DFT results

InGaZnO4 [P2/m], N on O's site, Ga and Zn ordered in rows, charge +1, spin 1, on the O site with 2 Ga and 2 Zn at a mean 1.99 Å, about Cs symmetry, nucleus: Zn with 3 O at 1.95 to 1.97 Å and 1 N at 2.04 Å, 2.04 Å from the atom with the most spin, mean of 2 alike / DD-PBE0 on HSE06 geometries (remark: this charge is never the stable one; the isotropic part lacks core polarization) / isotropic ⁶⁷Zn hyperfine coupling a: -17.5 MHz / axial ⁶⁷Zn hyperfine coupling b (A∥ = a + 2b): 4.02 MHz